PBEsol run on gadolinium dicarbide (C2/m) finished: longitudinal sound velocity vl (polycrystalline) = 4.701 km/s, isotropic aggregate VS = 2.402 km/s, θD^el = 339.1 K
PBEsol run on iron iridium silicide (Fe2Ir5Si) (Pbam) (remark: not the ground state) finished: longitudinal sound velocity vl (polycrystalline) = 4.915 km/s, isotropic aggregate VS = 2.647 km/s, θD^el = 372.2 K